DFT results

crystal & method & remark & ΔE of reaction with adsorbates at infinite separation [eV] \\
\hline
reaction of adsorbed cyclopentadienyl to give adsorbed CHCHCHCHCH on the (100) surface of rhodium & r2SCAN+rVV10//rev-vdW-DF2 & not checked against measurements & 0.43 \\